At the HSE06 hybrid DFT level, interstitial H near the interface of amorphous HfO2 on amorphous In3GaZn2O8 (2.9 Å into the amorphous HfO2 from interface 2, bonded to 1 O at charge +1, bonded to 2 Hf + 1 Zn at charge -1) (remark: one site in one model; shallow levels aren't counted) shows a q for E$_{VBM}$ ≤ E$_{F}$ ≤ E$_{CBM}$ in a-In$_{3}$GaZn$_{2}$O$_{8}$ of 1 e.